DFT results

- methylated amorphous SiO2 with 2.8 Si-CH3/nm² and 1.4 OH/nm² (model of SiOCH), reaction OH* + AcOH → OAc* + H2O (AcOH = acetic acid), 1.45 nm² surface unit cell, gas-phase pressure of 10 Pa: transition-state theory on r²SCAN+rVV10 (remark: this method missed its lab check on sticking probabilities; a lower, reacted state exists; one patch of a glass that a learned potential made; the slab may have a lower form) Arrhenius activation energy at 250 °C, relative to the adsorbed state 0.74 eV, log10 of the attempt frequency for reaction from the adsorbed state in s⁻¹ at 250 °C 11.6, base-10 logarithm of the unimolecular rate constant from the adsorbed state in s⁻¹ at 250 °C 4.5, lg(k_rev/s⁻¹), T = 250 °C 8.6, log10 of the reaction probability at 250 °C -5.4